Task: estimate the r2SCAN+rVV10 result for a film of hexagonal Hf$_{5}$Ge$_{3}$(10$\bar{1}$0) on cubic zinc sulfide (110).
Answer: minimum atom–atom distance between film and substrate 2.51 Å and interface dipole -0.164 eV

Q: What does r2SCAN+rVV10 give for I4/mcm Zr2Si(211) on Fm-3m LiF(100)?
A: The minimum atom–atom distance between film and substrate is 2.22 Å and the interface dipole is 2.03 eV.